DFT results

At the HSE06 level, a defect pair of Hf-site Sc and Hf-site Sc (Sc_Hf–Sc_Hf) in ordered Hf0.5Zr0.5O2 [#7] (an ordered alloy, in its lowest form at each charge) (remark: the pair may not be bound; not checked against measurements) shows an ε(0/-2) − E_VBM at ΔV/V = -1.5% (hydrostatic) of 1.330 eV, an ε(0/-2) − E_VBM at ΔV/V = +1.5% (hydrostatic) of 1.357 eV, an ε(0/-2) − E_VBM at -2% biaxial (001) strain of 1.356 eV, an ε(0/-2) − E_VBM at +2% biaxial (001) strain of 1.330 eV, a (0/-2) charge transition level above the VBM at -1% strain under uniaxial stress along [100] of 1.345 eV and a (0/-2) charge transition level above the VBM at +1% strain under uniaxial stress along [100] of 1.338 eV.